Computed values

amorphous B<sub>0.7</sub>Al<sub>0.3</sub>O<sub>0.879</sub>N<sub>0.414</sub>; r2SCAN with HSE06's shift (remark: a learned potential made the glass); calculated E<sub>g</sub> (Tauc) 5.35 eV; index of refraction at 633 nm 1.670
amorphous (HfO<sub>2</sub>)<sub>0.626</sub>(SiO<sub>2</sub>)<sub>0.257</sub>(Al<sub>2</sub>O<sub>3</sub>)<sub>0.117</sub>; r2SCAN with HSE06's shift (remark: a learned potential made the glass); calculated E<sub>g</sub> (Tauc) 5.76 eV; index of refraction at 633 nm 1.896
amorphous Si<sub>0.58</sub>Mg<sub>0.33</sub>Y<sub>0.09</sub>O<sub>0.813</sub>N<sub>0.542</sub>; r2SCAN with HSE06's shift (remark: a learned potential made the glass); calculated E<sub>g</sub> (Tauc) 5.15 eV; index of refraction at 633 nm 1.818
amorphous (Al<sub>2</sub>O<sub>3</sub>)<sub>0.36</sub>(SiO<sub>2</sub>)<sub>0.456</sub>(Y<sub>2</sub>O<sub>3</sub>)<sub>0.11</sub>(CaO)<sub>0.074</sub>; r2SCAN with HSE06's shift (remark: a learned potential made the glass); calculated E<sub>g</sub> (Tauc) 6.19 eV; index of refraction at 633 nm 1.660
amorphous Ge<sub>10</sub>As<sub>24</sub>Se<sub>66</sub>; r2SCAN with HSE06's shift (remark: a learned potential made the glass; this method failed a lab check: Tauc gap, between like materials); calculated E<sub>g</sub> (Tauc) 1.66 eV
amorphous Si29As27Ge9Se35; r2SCAN with HSE06's shift (remark: a learned potential made the glass; this method failed a lab check: Tauc gap, between like materials); calculated E<sub>g</sub> (Tauc) 1.47 eV
amorphous (Al<sub>2</sub>O<sub>3</sub>)<sub>0.18</sub>(MgO)<sub>0.333</sub>(SiO<sub>2</sub>)<sub>0.333</sub>(P<sub>2</sub>O<sub>5</sub>)<sub>0.153</sub>; r2SCAN with HSE06's shift (remark: a learned potential made the glass); calculated E<sub>g</sub> (Tauc) 6.56 eV; index of refraction at 633 nm 1.554
amorphous Ta60Hf40 oxide; r2SCAN with HSE06's shift (remark: a learned potential made the glass); calculated E<sub>g</sub> (Tauc) 4.65 eV; index of refraction at 633 nm 2.117
amorphous Zr<sub>0.85</sub>Hf<sub>0.15</sub>O<sub>1.15</sub>N<sub>0.567</sub>; r2SCAN with HSE06's shift (remark: a learned potential made the glass); calculated E<sub>g</sub> (Tauc) 3.31 eV; index of refraction at 633 nm 2.460
amorphous Ge34As14S29Se23; r2SCAN with HSE06's shift (remark: a learned potential made the glass; this method failed a lab check: Tauc gap, between like materials); calculated E<sub>g</sub> (Tauc) 1.34 eV
amorphous Ge<sub>22</sub>Te<sub>55</sub>Se<sub>23</sub>; r2SCAN with HSE06's shift (remark: a learned potential made the glass; this method failed a lab check: Tauc gap, between like materials); calculated E<sub>g</sub> (Tauc) 0.853 eV
amorphous (HfO<sub>2</sub>)<sub>0.414</sub>(Al<sub>2</sub>O<sub>3</sub>)<sub>0.183</sub>(SiO<sub>2</sub>)<sub>0.308</sub>(ZrO<sub>2</sub>)<sub>0.095</sub>; r2SCAN with HSE06's shift (remark: a learned potential made the glass); calculated E<sub>g</sub> (Tauc) 5.81 eV; index of refraction at 633 nm 1.816
amorphous (In<sub>2</sub>O<sub>3</sub>)<sub>0.471</sub>(GeO<sub>2</sub>)<sub>0.441</sub>(SnO<sub>2</sub>)<sub>0.088</sub>; r2SCAN with HSE06's shift (remark: a learned potential made the glass); calculated E<sub>g</sub> (Tauc) 2.39 eV; index of refraction at 633 nm 2.024
amorphous Ge15Te50Se35; r2SCAN with HSE06's shift (remark: a learned potential made the glass; this method failed a lab check: Tauc gap, between like materials); calculated E<sub>g</sub> (Tauc) 1.00 eV
amorphous Y<sub>0.47</sub>Hf<sub>0.37</sub>Al<sub>0.16</sub>O<sub>0.932</sub>N<sub>0.502</sub>; r2SCAN with HSE06's shift (remark: a learned potential made the glass); calculated E<sub>g</sub> (Tauc) 3.72 eV; index of refraction at 633 nm 2.214
amorphous Ge<sub>5</sub>As<sub>24</sub>Sb<sub>22</sub>Se<sub>49</sub>; r2SCAN with HSE06's shift (remark: a learned potential made the glass; this method failed a lab check: Tauc gap, between like materials); calculated E<sub>g</sub> (Tauc) 1.11 eV
amorphous Zr<sub>0.64</sub>Hf<sub>0.16</sub>Al<sub>0.12</sub>Si<sub>0.08</sub>O<sub>1.203</sub>N<sub>0.491</sub>; r2SCAN with HSE06's shift (remark: a learned potential made the glass); calculated E<sub>g</sub> (Tauc) 3.61 eV; index of refraction at 633 nm 2.318
amorphous B48Si37Ge15 oxide; r2SCAN with HSE06's shift (remark: a learned potential made the glass); calculated E<sub>g</sub> (Tauc) 6.78 eV; index of refraction at 633 nm 1.479
amorphous Si<sub>0.65</sub>La<sub>0.35</sub>O<sub>0.644</sub>N<sub>0.787</sub>; r2SCAN with HSE06's shift (remark: a learned potential made the glass); calculated E<sub>g</sub> (Tauc) 4.06 eV; index of refraction at 633 nm 2.038
amorphous Hf58La28Si8Ba6 oxide; r2SCAN with HSE06's shift (remark: a learned potential made the glass); calculated E<sub>g</sub> (Tauc) 5.56 eV; index of refraction at 633 nm 1.997
amorphous (Al<sub>2</sub>O<sub>3</sub>)<sub>0.205</sub>(TiO<sub>2</sub>)<sub>0.157</sub>(TeO<sub>2</sub>)<sub>0.639</sub>; r2SCAN with HSE06's shift (remark: a learned potential made the glass); calculated E<sub>g</sub> (Tauc) 3.70 eV; index of refraction at 633 nm 2.006
amorphous Si<sub>0.81</sub>Mg<sub>0.19</sub>O<sub>0.417</sub>N<sub>0.929</sub>; r2SCAN with HSE06's shift (remark: a learned potential made the glass); calculated E<sub>g</sub> (Tauc) 4.99 eV; index of refraction at 633 nm 1.888
amorphous (SiO<sub>2</sub>)<sub>0.61</sub>(Al<sub>2</sub>O<sub>3</sub>)<sub>0.188</sub>(Li<sub>2</sub>O)<sub>0.11</sub>(BaO)<sub>0.091</sub>; r2SCAN with HSE06's shift (remark: a learned potential made the glass); calculated E<sub>g</sub> (Tauc) 6.30 eV; index of refraction at 633 nm 1.570
amorphous Al<sub>0.64</sub>Si<sub>0.24</sub>B<sub>0.12</sub>O<sub>1.239</sub>N<sub>0.254</sub>; r2SCAN with HSE06's shift (remark: a learned potential made the glass); calculated E<sub>g</sub> (Tauc) 5.55 eV; index of refraction at 633 nm 1.676
amorphous Sb<sub>46</sub>Te<sub>21</sub>Se<sub>33</sub>; r2SCAN with HSE06's shift (remark: a learned potential made the glass; this method failed a lab check: Tauc gap, between like materials); calculated E<sub>g</sub> (Tauc) 0.852 eV
amorphous (Al<sub>2</sub>O<sub>3</sub>)<sub>0.342</sub>(HfO<sub>2</sub>)<sub>0.443</sub>(TiO<sub>2</sub>)<sub>0.215</sub>; r2SCAN with HSE06's shift (remark: a learned potential made the glass); calculated E<sub>g</sub> (Tauc) 4.36 eV; index of refraction at 633 nm 1.970
amorphous (SiO<sub>2</sub>)<sub>0.582</sub>(B<sub>2</sub>O<sub>3</sub>)<sub>0.199</sub>(Y<sub>2</sub>O<sub>3</sub>)<sub>0.113</sub>(Al<sub>2</sub>O<sub>3</sub>)<sub>0.106</sub>; r2SCAN with HSE06's shift (remark: a learned potential made the glass); calculated E<sub>g</sub> (Tauc) 6.80 eV; index of refraction at 633 nm 1.605
amorphous (La<sub>2</sub>O<sub>3</sub>)<sub>0.448</sub>(ZrO<sub>2</sub>)<sub>0.4</sub>(Al<sub>2</sub>O<sub>3</sub>)<sub>0.152</sub>; r2SCAN with HSE06's shift (remark: a learned potential made the glass); calculated E<sub>g</sub> (Tauc) 5.31 eV; index of refraction at 633 nm 2.025
amorphous Ge<sub>11</sub>Si<sub>25</sub>Te<sub>64</sub>; r2SCAN with HSE06's shift (remark: a learned potential made the glass; this method failed a lab check: Tauc gap, between like materials); calculated E<sub>g</sub> (Tauc) 0.824 eV
amorphous Si<sub>0.7</sub>Sr<sub>0.3</sub>O<sub>1.279</sub>N<sub>0.281</sub>; r2SCAN with HSE06's shift (remark: a learned potential made the glass); calculated E<sub>g</sub> (Tauc) 5.53 eV; index of refraction at 633 nm 1.669
amorphous Al₃₃Li₁₁.₆O₅₅.₄; r2SCAN with HSE06's shift (remark: a learned potential made the glass); calculated E<sub>g</sub> (Tauc) 5.51 eV; index of refraction at 633 nm 1.632
amorphous Ge<sub>42</sub>As<sub>22</sub>S<sub>36</sub>; r2SCAN with HSE06's shift (remark: a learned potential made the glass; this method failed a lab check: Tauc gap, between like materials); calculated E<sub>g</sub> (Tauc) 0.889 eV